Calculated properties

crystal & space group & case & theory & result \\
\hline
Os2Sn3 & Pbcn & - & DFT-r2SCAN & formation energy per atom 0.20 eV per atom \\
Sr₂PdO₃ (strontium palladium oxide) & Immm, orthorhombic & - & DFT-HSE06 & calculated min. direct gap 2.31 eV \\
Y₂CuTe (yttrium copper telluride) & Cmcm, orthorhombic & - & DFT-r2SCAN & phonon MFP at 50% of cumulative κL at 300 K from the Boltzmann transport equation with r2SCAN 10.2 nm; four-phonon scattering fraction for heat-carrying modes at 300 K from the Boltzmann transport equation with r2SCAN 10.2 % \\
Zr₄Ga₂S (zirconium gallium sulfide) & C2/m, monoclinic & - & DFT-r2SCAN & lowest principal value of ρe-ph at 300 K from the r2SCAN functional 41.77 μΩ·cm \\
Sc5Ir3 & P63/mcm & - & DFT-r2SCAN & G-modulus 30 GPa; Young's modulus 82 GPa \\
Sc₃RhC₄ (scandium rhodium carbide) & C2/m, monoclinic & - & DFT-r2SCAN & compression modulus 190 GPa \\
NaO₃ (sodium oxide) & Imm2, orthorhombic & - & DFT-r2SCAN & formation energy per atom -0.62 eV per atom \\
Ge2SbTe4 & C2/m & - & r2SCAN+rVV10 & magnetic moment per atom 0.00 μ_B/atom \\
La₂PtO₄ (lanthanum platinum oxide) & Cmce, orthorhombic & - & BSE on r2SCAN & O K-edge XLD 0.96 Mb; BSE core-exciton binding energy of the first O K-edge peak -3.3 eV \\
CdRh₂S₄ (cadmium rhodium sulfide) & Fd3̄m, cubic & - & DFT-r2SCAN & magnetic moment per atom 0.00 μ_B/atom \\
Zr₃AlC₂ MAX phase(101̄1) & P6₃/mmc, hexagonal & - & r2SCAN+rVV10 & surface energy σ 2.30 J/m2 \\
Fe-Ir compound Fe₂Ir & Cmcm, orthorhombic & - & DFT-r2SCAN & largest atomic magnetic moment 3.21 μB; magnetization 2.09 T; Fermi-level spin polarization magnitude 31 %; magnetic energy difference ΔE = E_other − EFM (lowest-energy other order) 76 meV per magnetic atom \\
Ga2PbTe & I-42d & - & r2SCAN+rVV10 & phonon MFP at 50% of cumulative κL at 300 K from the Boltzmann transport equation with r2SCAN 134.9 nm; four-phonon scattering fraction for heat-carrying modes at 300 K from the Boltzmann transport equation with r2SCAN 24.5 % \\
Mn4Fe2Ga3 & C2/m & (100) surface & DFT-r2SCAN & surface energy σ 1.66 J/m2 \\
MgAs₂O₆ & P3̄1m, trigonal & - & DFT-r2SCAN & energy of the next band above the CBM at the same k-point, relative to the CBM 2.01 eV; minimum splitting between the top two valence bands near the VBM 0.07 eV; hole effective mass in the lightest direction 1.63 m0; hole effective mass in the heaviest direction 10.77 m0; absolute VBM offset between spin channels 0.00 eV; vertical energy spacing from the valence band edge to the next band below 0.40 eV \\
NaCaP (sodium calcium phosphide) & P6̄2m, hexagonal & - & r2SCAN0 & optical permittivity ε_opt 6.25; min. optical phonon freq. (Γ point) 134 cm⁻¹; top of the phonon spectrum at Γ with the LO–TO correction applied 329 cm⁻¹ \\
HgP (mercury phosphide) & R3̄m, rhombohedral & - & r2SCANh & calculated min. direct gap 1.16 eV; calculated Eg (with SOC) 0.58 eV; crystallographic density Dx 7.86 g cm⁻³ \\
AgIn3P2Te2 & P-4m2 & - & TASK & calculated band gap 0.92 eV \\
BaCaBi & I4/mmm & - & r2SCAN+rVV10 & magnetic moment per atom 0.00 μ_B/atom \\
MgMoN2 & P63/mmc & - & DFT-r2SCAN & vertical energy spacing from the valence band edge to the next band below 1.26 eV; minimum splitting between the top two valence bands near the VBM 0.70 eV; absolute VBM offset between spin channels 0.00 eV \\
Mg₃HgTe₄ (magnesium mercury telluride) & P4̄3m, cubic & - & r2SCAN+rVV10 & magnetic moment per atom 0.00 μ_B/atom \\
ZrHSe & Cm & - & r2SCAN+rVV10 & current spin polarisation (positive for majority spin) 0.00 %; √⟨v_F²⟩ 2.43 10⁵ m/s; min. plasma freq. over all directions 0.51 eV; ρλ 192.6 10⁻¹⁶ Ω m²; product of bulk resistivity and mean free path along the most favourable axis 118.6 10⁻¹⁶ Ω m²; ρ0λ along the worst transport axis 525.9 10⁻¹⁶ Ω m² \\
AlGeTe₃ & R3̄, rhombohedral & - & DFT-r2SCAN & ion-clamped dielectric constant (r²SCAN) 10.76 \\
Ba3Sn2P4 & P21/c & - & Boltzmann equation in r2SCAN+rVV10 & ratio of coherence conductivity κc to total lattice thermal conductivity κL at 300 K (BTE with the r2SCAN functional) 7.99 %; r2SCAN Boltzmann-transport lattice thermal conductivity anisotropy (highest/lowest direction) at 300 K 1.48; lowest directional κL at 300 K (r2SCAN, phonon BTE) 2.02 W/m·K; average frequency-normalised phonon linewidth at 300 K (Boltzmann transport, r2SCAN) 1.26 %; directionally averaged lattice thermal conductivity κL at 300 K from the r2SCAN phonon BTE 2.47 W/m·K \\